First-principles data

When ZrAgGa$_2$ intermetallic (P4/mmm, tetragonal) ((001) plane strained biaxially by -1.5%) is calculated with HSE06 hybrid DFT, the lowest ω$_{opt}$(Γ) (< 0 if imaginary) is 91.23 1/cm.
We ran DFT (PBEsol) on CaPbHf$_2$O$_6$ (calcium lead hafnium oxide) (Imm2, orthorhombic) ((100) plane strained biaxially by +1%) and found that its lowest ω$_{opt}$(Γ) (< 0 if imaginary) is -43.45 1/cm, its ⟨ε$_∞$⟩ is 5.438 and its isotropically averaged refractive index n(λ → ∞) is 2.332.
When Ba$_2$CaWO$_6$ (barium calcium tungsten oxide) (C2/m, monoclinic) (+1% uniaxial deformation along [001]) is calculated with DFT (PBEsol), the lowest ω$_{opt}$(Γ) (< 0 if imaginary) is 41.79 1/cm, the ⟨ε$_∞$⟩ is 4.582 and the isotropically averaged refractive index n(λ → ∞) is 2.140.
We ran r2SCAN meta-GGA on BaSrZnB2O6 (Cm) and found that its lowest ω$_{opt}$(Γ) (< 0 if imaginary) is 93.28 1/cm, its ⟨ε$_∞$⟩ is 3.298 and its isotropically averaged refractive index n(λ → ∞) is 1.816.
When ordered Ta$_{0.5}$Nb$_{0.5}$OBr$_2$I (Cm, monoclinic) (-0.8% uniaxial deformation along [001]) is calculated with r2SCAN+D3(BJ), the lowest ω$_{opt}$(Γ) (< 0 if imaginary) is -123.3 1/cm.
When SrMgPtGe$_2$ (strontium magnesium platinum germanide) (I$\bar{4}$m2, tetragonal) ((001) plane strained biaxially by +2.25%) is calculated with r2SCAN meta-GGA, the lowest ω$_{opt}$(Γ) (< 0 if imaginary) is 59.44 1/cm.
We ran DFT (PBEsol) on BaCa$_2$Sb$_2$ (barium calcium antimonide) (P$\bar{3}$m1, trigonal) and found that its lowest ω$_{opt}$(Γ) (< 0 if imaginary) is 71.60 1/cm, its ⟨ε$_∞$⟩ is 8.196 and its isotropically averaged refractive index n(λ → ∞) is 2.863.
When Al$_5$N$_3$P$_2$ (R$\bar{3}$m, rhombohedral) is calculated with PET-OMAD-S (machine-learned potential), the lowest ω$_{opt}$(Γ) (< 0 if imaginary) is 127.9 1/cm.
We ran r2SCAN meta-GGA on Nb$_3$Ir intermetallic (Pm$\bar{3}$n, cubic) ((001) plane strained biaxially by +1%) and found that its lowest ω$_{opt}$(Γ) (< 0 if imaginary) is 109.5 1/cm.
When A15 Ta$_3$Au (Pm$\bar{3}$n, cubic) ((001) plane strained biaxially by +0.5%) is calculated with HSE06 hybrid DFT, the lowest ω$_{opt}$(Γ) (< 0 if imaginary) is 77.16 1/cm.
We ran MACE-MPA-0+D3(BJ) (machine-learned potential) on In$_3$AsS$_3$ (Cm, monoclinic) (+1.5% uniaxial deformation along [001]) and found that its lowest ω$_{opt}$(Γ) (< 0 if imaginary) is 34.39 1/cm.
We ran PET-MAD-S 1.6 (machine-learned potential) on ordered CuGaS$_{0.5}$Te$_{1.5}$ (C2, monoclinic) ((001) plane strained biaxially by +1%) and found that its lowest ω$_{opt}$(Γ) (< 0 if imaginary) is 61.67 1/cm.
When ZnCdO2 (P4/mmm) is calculated with MACE-MPA-0 (machine-learned potential), the lowest ω$_{opt}$(Γ) (< 0 if imaginary) is -99.31 1/cm.
We ran HSE06 hybrid DFT on ordered Ga$_{0.5}$Al$_{0.5}$As$_{0.75}$Sb$_{0.25}$ (Cmm2, orthorhombic) (+2% uniaxial deformation along [010]) and found that its lowest ω$_{opt}$(Γ) (< 0 if imaginary) is 74.06 1/cm.
When Hf$_4$PtZn intermetallic (P4/mmm, tetragonal) is calculated with PET-MAD-S 1.6 (machine-learned potential), the lowest ω$_{opt}$(Γ) (< 0 if imaginary) is 60.87 1/cm.
We ran DFT (PBEsol) on CoPS (Pmn2$_1$, orthorhombic) (-2% uniaxial deformation along [100]) and found that its lowest ω$_{opt}$(Γ) (< 0 if imaginary) is 199.2 1/cm.